{"formula": "ordered Ba0.75Sr0.25Au", "sg": "Im-3m", "xc": "DFT (r2SCAN)", "average Ba Bader charge [e]": 1.22, "average Sr Bader charge [e]": 1.38, "average Au Bader charge [e]": -1.26}
{"formula": "YAg2Sb2", "sg": "Cmcm", "xc": "DFT (r2SCAN)", "average Y Bader charge [e]": 1.68, "average Ag Bader charge [e]": -0.09, "average Sb Bader charge [e]": -0.75}
{"formula": "ScMg5", "sg": "P4/mmm", "xc": "DFT (r2SCAN)", "average Sc Bader charge [e]": 0.72, "average Mg Bader charge [e]": -0.14}
{"formula": "Sc2RaSi3O10", "sg": "P2_1/m", "xc": "DFT (r2SCAN)", "average Ra Bader charge [e]": 1.70, "average Sc Bader charge [e]": 2.17, "average Si Bader charge [e]": 3.32, "average O Bader charge [e]": -1.60}
{"formula": "ordered In0.75Ga0.25N", "sg": "Cm", "xc": "DFT (r2SCAN)", "average In Bader charge [e]": 1.55, "average Ga Bader charge [e]": 1.63, "average N Bader charge [e]": -1.57}
{"formula": "ZnPt2Co", "sg": "Cmmm", "xc": "DFT (r2SCAN)", "average Co Bader charge [e]": 0.60, "average Pt Bader charge [e]": -0.64, "average Zn Bader charge [e]": 0.68}
{"formula": "Zn9Cu4Ba", "sg": "I4/mcm", "xc": "DFT (r2SCAN)", "average Ba Bader charge [e]": 1.25, "average Cu Bader charge [e]": -0.29, "average Zn Bader charge [e]": -0.01}
{"formula": "Y4RuCu", "sg": "C2/c", "xc": "DFT (r2SCAN)", "average Y Bader charge [e]": 1.18, "average Ru Bader charge [e]": -2.44, "average Cu Bader charge [e]": -2.28}
{"formula": "Ga2Fe4Mn2C", "sg": "P4/mmm", "xc": "DFT (r2SCAN)", "average Mn Bader charge [e]": 0.75, "average Fe Bader charge [e]": 0.13, "average Ga Bader charge [e]": -0.23, "average C Bader charge [e]": -1.55}
{"formula": "Ag2Ba2S3", "sg": "C2/m", "xc": "r²SCAN+rVV10", "average Ag Bader charge [e]": 0.29, "average Ba Bader charge [e]": 1.45, "average S Bader charge [e]": -1.16}
{"formula": "BaRu2In9", "sg": "P6/mmm", "xc": "DFT (r2SCAN)", "average Ba Bader charge [e]": 1.30, "average Ru Bader charge [e]": -0.88, "average In Bader charge [e]": 0.05}
{"formula": "C2H20CuLi2N6O22P6", "sg": "P-1", "xc": "r²SCAN+U+rVV10", "average Li Bader charge [e]": 0.91, "average Cu Bader charge [e]": 1.37, "average C Bader charge [e]": 1.85, "average P Bader charge [e]": 3.87, "average O Bader charge [e]": -1.50, "average N Bader charge [e]": -1.33}
{"formula": "Al9Rh4Sc11", "sg": "Cmmm", "xc": "DFT (r2SCAN)", "average Sc Bader charge [e]": 1.42, "average Rh Bader charge [e]": -2.18, "average Al Bader charge [e]": -0.77}
{"formula": "VNbO4", "sg": "I4_1/a", "xc": "r²SCAN+U", "average Nb Bader charge [e]": 2.85, "average V Bader charge [e]": 2.00, "average O Bader charge [e]": -1.21}
{"formula": "Ga4LaCa2", "sg": "Immm", "xc": "DFT (r2SCAN)", "average Ca Bader charge [e]": 1.36, "average La Bader charge [e]": 1.47, "average Ga Bader charge [e]": -1.05}
{"formula": "Mn4MoV5", "sg": "P4/mmm", "xc": "DFT (r2SCAN)", "average V Bader charge [e]": 0.60, "average Mo Bader charge [e]": -0.73, "average Mn Bader charge [e]": -0.57}
{"formula": "Ga3Ni4Ba2Si", "sg": "P-4m2", "xc": "DFT (r2SCAN)", "average Ba Bader charge [e]": 1.24, "average Ni Bader charge [e]": -0.57, "average Ga Bader charge [e]": -0.08, "average Si Bader charge [e]": 0.02}
{"formula": "Zn3MnZr2", "sg": "R-3m", "xc": "DFT (r2SCAN)", "average Zr Bader charge [e]": 1.11, "average Mn Bader charge [e]": -0.29, "average Zn Bader charge [e]": -0.65}
{"formula": "Ga3ZnAu4Y2", "sg": "P-4m2", "xc": "DFT (r2SCAN)", "average Y Bader charge [e]": 1.82, "average Au Bader charge [e]": -1.21, "average Zn Bader charge [e]": 0.27, "average Ga Bader charge [e]": 0.31}
{"formula": "La2Mg4CoPd", "sg": "Amm2", "xc": "DFT (r2SCAN)", "average La Bader charge [e]": 1.08, "average Mg Bader charge [e]": 0.93, "average Co Bader charge [e]": -2.88, "average Pd Bader charge [e]": -3.01}
{"formula": "Al4AgSe7", "sg": "Pmn2_1", "xc": "r²SCAN+rVV10", "average Ag Bader charge [e]": 0.33, "average Al Bader charge [e]": 2.22, "average Se Bader charge [e]": -1.31}
{"formula": "Pd7MgTe2", "sg": "I4/mmm", "xc": "DFT (r2SCAN)", "average Mg Bader charge [e]": 1.61, "average Pd Bader charge [e]": -0.31, "average Te Bader charge [e]": 0.28}
{"formula": "Cu6Gd", "sg": "Pnma", "xc": "DFT (r2SCAN)", "average Gd Bader charge [e]": 1.56, "average Cu Bader charge [e]": -0.26}
{"formula": "InMnF6", "sg": "P-1", "xc": "r²SCAN+U", "average Mn Bader charge [e]": 2.09, "average In Bader charge [e]": 2.24, "average F Bader charge [e]": -0.72}
{"formula": "SeS2 (selenium disulfide)", "sg": "C2", "xc": "r²SCAN+rVV10", "average Se Bader charge [e]": 0.25, "average S Bader charge [e]": -0.12}
{"formula": "BaCu2S2", "sg": "P-3m1", "xc": "DFT (r2SCAN)", "average Ba Bader charge [e]": 1.34, "average Cu Bader charge [e]": 0.47, "average S Bader charge [e]": -1.14}
{"formula": "Al7Co16Zr6", "sg": "Fm-3m", "xc": "DFT (r2SCAN)", "average Zr Bader charge [e]": 1.46, "average Co Bader charge [e]": -1.28, "average Al Bader charge [e]": 1.67}
{"formula": "Ag6ZrY", "sg": "Pmm2", "xc": "DFT (r2SCAN)", "average Y Bader charge [e]": 1.73, "average Zr Bader charge [e]": 1.60, "average Ag Bader charge [e]": -0.56}
{"formula": "Pd2Sr3P3", "sg": "Cmcm", "xc": "DFT (r2SCAN)", "average Sr Bader charge [e]": 1.41, "average Pd Bader charge [e]": -0.59, "average P Bader charge [e]": -1.01}
{"formula": "AlGa2Cu2", "sg": "Pmmn", "xc": "DFT (r2SCAN)", "average Cu Bader charge [e]": -0.85, "average Ga Bader charge [e]": 0.10, "average Al Bader charge [e]": 1.51}
{"formula": "Sn3BaTe4", "sg": "Cmmm", "xc": "r²SCAN+rVV10", "average Ba Bader charge [e]": 1.35, "average Sn Bader charge [e]": 0.72, "average Te Bader charge [e]": -0.88}
{"formula": "Sr3Mg2Cu2P4", "sg": "P-3m1", "xc": "DFT (r2SCAN)", "average Sr Bader charge [e]": 1.43, "average Mg Bader charge [e]": 1.61, "average Cu Bader charge [e]": -0.05, "average P Bader charge [e]": -1.85}